Computed values

We ran ωB97M-V/SMD//B3LYP-D4 on Si-F hydrolysis of Si(SiH$_3$)$_3$-F by H2O (halogen-etched Si cluster model, aqueous) (neat H₂O, associative path, 2 added explicit H₂O) (remark: this method missed its lab check; in ωB97M-V/SMD it lies below a neighboring minimum, so is no barrier from that side) and found that its Gibbs free energy of the second transition state (H transfer) relative to the separated reactants at 25 °C is 74.5 kJ/mol.